monoclinic Ga2SSe2 in Cm by LDA => hole conductivity effective mass (directional harmonic mean) 0.798 mₑ
monoclinic rubidium thallium sulfide (RbTlS) in C2/m, (110) slab, thickness t = 4.2 Å by PBEsol => mean nearest-neighbour distance 2.881 Å, extent of the slab's atomic coordinates along the surface normal 3.649 Å, minimum nearest-neighbour distance 2.735 Å
Lu2MoO6 in I-42m, (101) surface, 15.4 Å film by WC => calculated E_gap 3.21 eV
tetragonal intermetallic La2Ni4InGa3 in P-4m2, neutral lanthanum antisite on the gallium site (4-fold site), pure-element reservoirs, 30-atom supercell by r2SCAN+rVV10+SOC (remark: doubtful: it includes the strain energy of another functional's geometry) => defect formation enthalpy ΔHf 1.01 eV
trigonal SnPt2S2Se4 in P3m1, neutral selenium-site vacancy (site 4 of 4), cell size N_atoms = 36 by rVV10 => DOS near EF (about ±0.4 eV) 0.241 states/eV per atom
monoclinic aluminum iron silicide (AlFe9Si6) in C2/m, long dopant–dopant distance by HSE06 (remark: doubtful: it includes the strain energy of another functional's geometry) => defect–defect interaction energy (negative if attractive) -0.052 eV
RbAgO2 in Pmmm, F substituting for O, 1 in 16 by r2SCAN => cell spin magnetic moment 1 Bohr magnetons, largest local magnetic moment (spin contribution) 0.192 Bohr magnetons
MgHf2O5 in Cmcm, (001) surface, 5.2 Å film by PBEsol => surface energy γ 1.90 J/m^2
orthorhombic barium titanate in C2221, gadolinium on the barium site (site 1 of 2), 1/6 substitution by HSE06 => calculated maximum bandgap in the neighbourhood of the Fermi energy 3.173 eV, calculated energy gap between occupied and unoccupied states 0.000 eV; vs measured: undoped BaTiO3 (tetragonal, P4mm): band gap 3.3 eV
cubic Ge4TeSe3 in Pm-3m by SCAN => calculated E_gap 0.00 eV
monoclinic Ag2HgSiS3Te in Cm, (010) slab, thickness t = 4.0 Å by PBEsol => calculated minimum direct band gap 1.476 eV
Ca2Mg3Y in P4/mmm, (110) surface, 10.8 Å film by r2SCAN => DOS near EF (about ±0.2 eV) 0.871 states/eV per atom
MgIn2HfO6 in R3, Si substituting for In (site 1 of 2), 1 in 8 by PET-OMAD-S+D3(BJ) (machine-learned potential) => substitution energy -1.94 eV
tetragonal intermetallic Ba2Au5Ga in I4mm, (100) slab, thickness t = 16.3 Å by HSE06 => calculated E_gap 0.00 eV
MgBi2O4 in C2/m, (010) surface, 5.0 Å film by r2SCAN+D4 => surface energy γ 1.17 J/m^2
Fe4Si3Ge in Im-3m by HSE06 (remark: doubtful) => DOS near EF (about ±0.4 eV) 0.076 states/eV per atom